Within r2SCAN meta-GGA, a neutral Ti vacancy in TiPdGe [P31m] (27-atom cell) is found to have a density of states within about 0.4 eV of the Fermi level of 0.588 states/eV per atom.

Within DFT-LDA, Co3Ge2SiTi3 [P3, trigonal] is found to have a density of states within about 0.4 eV of the Fermi level of 0.768 states/eV per atom.

A neutral W vacancy in WMoTe4 [P21/m] (24-atom cell) was studied in PBE+D3(BJ), where its density of states within about 0.4 eV of the Fermi level equals 0.486 states/eV per atom.

A neutral S vacancy in NiAs-type STi (simulation box of 36 atoms) was studied in DFT (PBE), where its density of states within about 0.4 eV of the Fermi level equals 0.668 states/eV per atom.